DFT results

W ad-cluster of 6 atoms on Mo(110), lowest flat-lying form
functional: r²SCAN+rVV10
minimum intra-cluster W-W bond length: 2.55 Å
closest contact with a surface Mo atom: 2.50 Å
net Bader charge of the cluster: -0.85 e
Hirshfeld-partitioned net spin moment on the supported cluster: 0.0 μ_B
metal–support adhesion energy of the whole cluster, with the free cluster held in its adsorbed shape (positive if bound): 25.05 eV

SiMe3(NEt2) adsorbed on bare β-Mo2N(001), coverage 0.69 per nm², intact
functional: r²SCAN+rVV10
remark: the surface is metastable, as it has a lower form
shortest bond length between an N atom of the adsorbate and an Mo atom of the surface: 2.52 Å
shortest bond length between an H atom of the adsorbate and an Mo atom of the surface: 2.12 Å
largest change in silicon-nitrogen bond length on adsorption: 0.082 Å
largest change in carbon-nitrogen bond length on adsorption: 0.043 Å
largest change in carbon-hydrogen bond length on adsorption: 0.025 Å

SiBrCl3 adsorbed on C49 TiSi2(021) with Si termination (a < c < b setting)
functional: detailed balance with unit sticking on r²SCAN+rVV10//rev-vdW-DF2
remark: the same calculation in rev-vdW-DF2 missed its lab check on binding energies
log10 k_des(200 °C) in s⁻¹: 13.0
log10 k_des(300 °C) in s⁻¹: 13.5
log10 k_des(400 °C) in s⁻¹: 13.9

interstitial Ru in amorphous Si4O5N2, charge +1, Fermi level at mid-gap, mean over cells' lowest sites
functional: HSE06 on r²SCAN geometries
remark: not checked against measurements; a learned potential made the glass
solution energy (atomic Ru reference): -2.36 eV

gas-phase dissociative ionization e⁻ + AcOEt → CH3C(O)OCH2 + CH3⁺ + 2 e⁻, parent molecule: ethyl acetate
functional: PBE0-D3(BJ)//ωB97X-D3(BJ)
remark: a structure keeps a stray imaginary mode
minimum energy thermochemically required for the reaction at 0 K: 13.66 eV

reaction dmap* → CH3N(CH3)CH2C(CH3)O* + H* on Ni/Si-terminated NiSi(010) (axes b < a < c), dmap: 1-dimethylamino-2-propoxide
functional: RPBE//rev-vdW-DF2
remark: not checked against measurements
Δ_rE for separately adsorbed species: -0.15 eV

isolated Ga⁰–Ba⁰ atom pair, lowest electronic state found, head-on collision, by centre-of-mass energy
functional: scalar-relativistic MP2
remark: not checked against measurements
minimum approach distance at an energy of 1 eV: 2.364 Å
minimum approach distance at an energy of 3 eV: 2.127 Å
minimum approach distance at an energy of 10 eV: 1.792 Å
minimum approach distance at an energy of 30 eV: 1.485 Å
minimum approach distance at an energy of 100 eV: 1.160 Å
minimum approach distance at an energy of 300 eV: 0.901 Å

MoSi2 (space group I4/mmm), slip by 1/2[1-11] on (110), between atomic planes 2.33 Å apart, under 3% tensile strain along the plane's normal, counting the work against that constant stress
functional: DFT-r2SCAN
remark: not checked against measurements
γ_us (normal and lateral relaxation): 1996 mJ/m²
fractional slip displacement at the energy maximum, with lateral as well as normal relaxation: 0.27

non-polar orthorhombic (Pbcn) HfO2 with Al on 6.25% of the cation sites, Sc on 6.25% of the cation sites and compensating vacancies on 3.12% of the O sites, stress-free, one quasi-random Hf28Al2Sc2O62 cell
functional: HSE06 on r²SCAN+rVV10 geometries
remark: not checked against measurements
theoretical energy band gap (counting any defect levels): 5.74 eV

InGaZnO4 in the amorphous phase, H atom (neighbours Zn at 1.66 Å (which has 3 O), Zn at 1.75 Å (3 O); nearest O at 2.69 and 2.70 Å) at an O vacancy holding one H (charge -1; as H on metal; the missing O was bonded to 1 In and 3 Zn; nearest metals Zn at 1.7 Å, Zn at 1.9 Å, Zn at 2.6 Å, In at 3.1 Å and Ga at 3.3 Å)
functional: LAK on r²SCAN geometries
remark: such values missed their lab check, which had only other elements; a learned potential made the glass; metals trap two of the electrons, and in HSE06 such forms are almost never as stable as charge +1
C_Q(²H): 0.055 MHz
EFG asymmetry parameter η: 0.44

the first transition state in the aqueous cleavage of the Ge-Si bond of GeH-Si at a corner of a ten-atom cage cut from silicon and capped with H, as on a (111) face, with Si elsewhere (a cluster model of SiGe) by F⁻, 3 further explicit waters, etchant at 1 mol/L, direct path with no adduct; at this point: Ge-F forms, Ge-O forms and Ge-Si breaks
functional: ωB97M-V/SMD//B3LYP-D4
IAO-derived charge of the germanium center: 0.53 e
partial charge on the leaving silicon from intrinsic atomic orbital analysis: -0.34 e

gaseous BHF2, 10 Pa in 100 Pa of N2
functional: unimolecular rate theory on PBE0-D3(BJ)
remark: the same calculation in ωB97M-V missed its lab check on main-group rates
common logarithm of the total one-step unimolecular decomposition rate constant, in s⁻¹, at 100 °C: -46.6
common logarithm of the total one-step unimolecular decomposition rate constant, in s⁻¹, at 200 °C: -34.3
common logarithm of the total one-step unimolecular decomposition rate constant, in s⁻¹, at 300 °C: -26.2
common logarithm of the total one-step unimolecular decomposition rate constant, in s⁻¹, at 400 °C: -20.6